Simulation summary

We ran DFT (r2SCAN) on Y2IrPd3In2 (No. 156) and found that its interband ε2 (0.5 eV) is 105, its interband ε2 (0.75 eV) is 59, its interband ε2 (1 eV) is 25, its interband ε2 (1.25 eV) is 21, its interband ε2 (1.5 eV) is 17 and its interband ε2 (2 eV) is 12. When Cs3LaPm2S6 (No. 12) is calculated with r²SCAN+rVV10, the electrons per atom (filled shells, S 3p) is 4.9 and the band centre from the valence band top (filled shells, S 3p) is -1.10 eV. We ran r²SCAN shifted to the HSE06 gap with spin–orbit coupling on RbPb2YF8 (Pmmm) and found that its refractive index at 589 nm (along a) is 1.68, its refractive index at 589 nm (along b) is 1.69 and its refractive index at 589 nm (along c) is 1.70. We ran DFT (r2SCAN) on CsPt2B2 (No. 12) and found that its unscreened plasma energy of free electrons is 3.18 eV, its least unscreened plasma energy over polarisations is 0.54 eV, its lowest plasmon is 1.37 eV, its interband onset is 2.60 eV, its width of clear window above plasmon is 1.23 eV and its sunlight absorbed by an opaque piece is 70 %. When Nb4AuC2As (No. 187) is calculated with DFT (r2SCAN), the unscreened plasma energy of free electrons is 3.27 eV, the least unscreened plasma energy over polarisations is 2.70 eV, the lowest plasmon is 19.83 eV, the plasmonic quality −ε1/ε2 at 633 nm is 0.11, the sunlight absorbed by an opaque piece is 42 % and the daylight through a 10 nm film is 25 %. We ran r²SCAN+U on tetragonal Ca3Mn2O7 and found that its gap slope with pressure is 27.5 meV/GPa, its computed gap slope with log volume is -4.71 eV, its computed least direct gap slope with log volume is -4.71 eV, its log moment slope with log volume is 0.38 and its hydrostatic bulk modulus is 171 GPa. We ran DFT (r2SCAN) on Y2MnC2 (No. 62) (remark: With all its spins parallel, the crystal lies 31 meV per spin above this order in r2SCAN, which is far less than in the model. So its spins don't follow the model, and none of these values can be relied on) and found that its Neel temperature is 237 K, its mean field temperature is 559 K, its Curie Weiss temperature is -613 K, its magnon bandwidth is 301 meV, its fastest magnon speed is 98 km/s and its slowest magnon speed is 36 km/s. When Rb5Hf2F13 (C2/m) is calculated with DFT (r2SCAN), the volume is 19 Å³/atom.